Calculations on NiTa2O6 in P321, trigonal with r2SCAN+U yield a hole mass (in the ab plane) of 2.2 m_e and a hole mass (along c) of 1.8 m_e. Calculations on InTcI6 in C2/m with r2SCAN+rVV10 yield a hole mass (at 4° from the normal to the ab plane) of 1.1 m_e, a hole mass (along b) of 8.4 m_e and a hole mass (at 4° from a) of 17 m_e. Calculations on ThPu2O6 in P-3m1 with DFT (r2SCAN) yield a hole mass (in the ab plane) of 4.7 m_e and a hole mass (along c) of 31 m_e. Calculations on Sr2CuNpO6 in C2/m, monoclinic with DFT (r2SCAN) yield a hole mass (along b) of 1.3 m_e and a hole mass (along c) of 1.8 m_e. With r2SCAN+rVV10, we obtain for TlCaYCl6 in P-31c a hole mass (in the ab plane) of 1.0 m_e and a hole mass (along c) of 0.92 m_e. With DFT (r2SCAN), we obtain for Pu2Br2F3 in C2/m, monoclinic a hole mass (along a) of 6.7 m_e and a hole mass (along b) of 44 m_e. Calculations on Li2CuPdCl6 in P1 with DFT (r2SCAN) yield a hole mass (at 7° from [1−11]) of 1.4 m_e, a hole mass (at 13° from [1−1−1]) of 8.3 m_e and a hole mass (at 14° from [110]) of 10 m_e. Calculations on K3TlLa2O6 in C2/m, monoclinic with DFT (r2SCAN) yield a hole mass (along b) of 4.5 m_e, a hole mass (at 6° from the normal to the bc plane) of 4.9 m_e and a hole mass (at 6° from c) of 14 m_e. Calculations on CoPtTaO6 in P42nm with r2SCAN+U yield a hole mass (in the ab plane) of 3.5 m_e and a hole mass (along c) of 10 m_e. Calculations on Ba7Ca2Mn5O20 in R-3m, rhombohedral with r2SCAN+U yield a hole mass (in the ab plane) of 1.9 m_e. With DFT (r2SCAN), we obtain for Pr3Si2S8Br in C2/c, monoclinic a hole mass (along a) of 1.3 m_e, a hole mass (along b) of 3.0 m_e and a hole mass (normal to the ab plane) of 4.3 m_e. Calculations on C6H3Br3N2 in Pca21 with r2SCAN+rVV10 yield a hole mass (along b) of 10 m_e, a hole mass (along a) of 16 m_e and a hole mass (along c) of 35 m_e.